Computed values

formula & space group & case & theory & remark & result \\
\hline
substitutional W on the Hf site near the interface of amorphous HfO$_{2}$ on monolayer WSe$_{2}$ & - & 5.9 Å into the amorphous HfO2 from interface 1, at a site bonded to 7 O & HISS & one site in one model; the same calculation in HSE06 missed its lab check & spacing of the (q/q−1) and (q+1/q) charge transition levels, U_eff = ε(q/q−1) − ε(q+1/q), at q = +1 0.41 eV \\
bixbyite indium(III) oxide & #206 & point defect Pd$_{In}$, charge 0, spin 1/2, on the In site with 6 O at a mean 2.18 Å, about Ci symmetry, nucleus: In with 6 O at 2.14 to 2.24 Å, 3.35 Å from the atom with the most spin, mean of 2 alike, the lower in axial coupling's size of 2 such & HSE06 & rough, as it's sensitive to the k-mesh; the isotropic part lacks core polarization & smallest-magnitude principal value of the ¹¹⁵In hyperfine tensor -33.5 MHz; intermediate-magnitude principal value of the ¹¹⁵In hyperfine tensor -35.5 MHz; largest-magnitude principal component of the indium-115 hyperfine interaction -36.2 MHz \\